Simulation summary

When Ge$_\text{Sn}$ (site 1 of 2) in SnS$_{2}$ (#166) (site fraction 1/12) is calculated with DFT-HSE06 (remark: doubtful: it includes the strain energy of another functional's geometry), the substitution energy E$_{sub}$ is 0.86 eV.